DFT results

orthorhombic (Pca2_1) HfO2(111) ferroelectric capacitor with Co(0001) electrodes at zero bias, 6 cation planes thick, hcp Co strained to fit the film, abrupt single-domain model, polarization counted from cubic fluorite, at the interface that the polarization points toward by r2SCAN+rVV10 (remark: not checked against measurements; an electrode reconstructed) → areal number density of film O to electrode Co contacts 8.9 per nm², minimum d(O–Co) across the interface (film O, electrode Co) 1.95 Å, average contact length d_avg from oxygen in the film to cobalt in the electrode 2.05 Å, areal number density of film Hf to electrode Co contacts 35.7 per nm², minimum d(Hf–Co) across the interface (film Hf, electrode Co) 2.71 Å, average contact length d_avg from hafnium in the film to cobalt in the electrode 3.19 Å